Q: What does HSE06 hybrid DFT give for the (001) BaSr4Ca8 surface (C2/m) (16.4-Å-thick slab)?
A: The theoretical energy gap is 0.00 eV.

Task: estimate the r2SCAN meta-GGA result for In incorporated on the Sn sublattice (InSn) in LaPtSn (P31m) (1 of 9 replaced).
Answer: density of states within about 0.4 eV of the Fermi energy 0.307 states/eV per atom

Q: What does HSE06 hybrid DFT give for the (100) TiMoAl2 surface (Imm2) (12.2-Å-thick slab)?
A: The theoretical energy gap is 0.00 eV.

Task: estimate the DFT-LDA result for the (110) In6P2As3Sb surface (P2/m) (10.3-Å-thick slab).
Answer: work function φ 4.55 eV